compound  space group  system  functional  result  experiment
HfCo2Si2  I4/mmm  -4.5% (001) biaxial strain  rSCAN  near-Fermi-level density of states (DOS, window half-width ≈ 0.2 eV) 0.422 states/eV per atom  -
Cd5ZnO6  Amm2  -  DFT (PBEsol)  average volume per atom 14.5 Å3/atom  -
cubic perovskite barium titanate  -  starting from the Pm-3m structure  DFT (PBE)  formation energy from the elements -3.06 eV atom⁻¹  BaTiO3 (P4mm): formation enthalpy = -1659.8 kJ/mol (298 K)
Ta2O5 (tantalum pentoxide)  Cmmm  under uniaxial strain of +3% in the [100] direction, other dimensions fixed  r2SCAN meta-GGA  calculated E_gap 2.50 eV  Ta2O5 (phase not stated): band gap = 4.0 eV (n-type)
AgCo2  P-3m1  -  DFT (PBE)  average volume per atom 13.3 Å3/atom  -
Ta2MnFe  P4/mmm  -  r2SCAN meta-GGA  near-Fermi-level density of states (DOS, window half-width ≈ 0.2 eV) 0.579 states/eV per atom; avg. Fermi velocity v_F 3.837 10⁵ m/s; near-E_F spin polarization 58.42 %; maximum atom-resolved spin moment 1.429 μB  -
Si3Ge2Sn  Imm2  +0.5% (001) biaxial strain  PET-OMat-S (machine-learned potential)  E_strain 0.387 meV per atom; mean biaxial stress (tension positive) 0.516 GPa  -
SnSi4C3Ge2  P3m1  -  DFT-LDA  near-Fermi-level density of states (DOS, window half-width ≈ 0.2 eV) 0.188 states/eV per atom  -
Ni2CdO4  Fd-3m  -  PET-OMat-S (machine-learned potential)  average volume per atom 11.6 Å3/atom  -
vacancy-ordered double perovskite cesium hexachlorotitanate  -  [110], [001] shear strain component = +1.5%  DFT (PBEsol)  mean nearest-neighbor separation 2.617 angstrom; smallest first-neighbour distance of chlorine 2.340 angstrom; longest center-to-vertex distance in the Cl coordination polyhedron 2.340 angstrom  -
ZB gallium arsenide  -  +3% [110] uniaxial strain  HSE06 hybrid DFT  calculated E_gap 0.76 eV  unstrained GaAs (sphalerite, F-43m): band gap = 1.43 eV (at Γ)
WNbGeSi3  Cm  -  MACE-MPA-0 (machine-learned potential)  bulk modulus B 207 GPa  -